Pb5SnO8 (P2/m), light: 450, lifetime: 1, gap: G0W0, bands: semilocal by AMSET (on r2SCAN's bands) -> electron drift mobility in the PV cell 33.4 cm2/V·s, hole mobility in the cell 6.2 cm2/V·s
rhombohedral Ga6AlAs7 (R3, rhombohedral), light: sun, lifetime: 1, gap: HSE06, bands: semilocal by AMSET (on r2SCAN's bands) -> electron drift mobility in the PV cell 5267.3 cm2/V·s, hole mobility in the cell 311.6 cm2/V·s
monoclinic SbI2Cl (P21, monoclinic) by AMSET (on r2SCAN's bands) -> electron drift mobility in the PV cell 12.4 cm2/V·s, hole mobility in the cell 2.0 cm2/V·s
Rb7K2Pt2C4I5 (C2/m), light: sun, lifetime: 1, gap: HSE06, bands: semilocal, hole mobility: 1 by AMSET (on r2SCAN's bands) (remark: with an input set by hand) -> electron drift mobility in the PV cell 13.2 cm2/V·s
chalcopyrite CdSiAs2 (I-42d), light: lamp, lifetime: 1, gap: G0W0, bands: semilocal by AMSET (on r2SCAN's bands) -> electron drift mobility in the PV cell 2408.6 cm2/V·s, hole mobility in the cell 357.7 cm2/V·s
orthorhombic Ga3As2P (Imm2, orthorhombic), light: lamp, lifetime: 1, gap: HSE06, bands: semilocal by AMSET (on r2SCAN's bands) -> electron drift mobility in the PV cell 4722.3 cm2/V·s, hole mobility in the cell 384.2 cm2/V·s
rhombohedral RhSCl (R-3m, rhombohedral) by AMSET (on r2SCAN's bands) -> electron drift mobility in the PV cell 24.3 cm2/V·s, hole mobility in the cell 6.1 cm2/V·s
monoclinic CdZn2TeSe2 (Cc, monoclinic) by AMSET (on r2SCAN's bands) -> electron drift mobility in the PV cell 498.8 cm2/V·s, hole mobility in the cell 30.5 cm2/V·s
triclinic CdZn3Si4As8 (P1, triclinic) by AMSET (on r2SCAN's bands) -> electron drift mobility in the PV cell 467.6 cm2/V·s, hole mobility in the cell 307.3 cm2/V·s
monoclinic Rb5K4Pt2C4I5 (C2/m, monoclinic), light: sun, lifetime: 1, gap: HSE06, bands: semilocal by AMSET (on r2SCAN's bands) -> electron drift mobility in the PV cell 13.9 cm2/V·s, hole mobility in the cell 3.6 cm2/V·s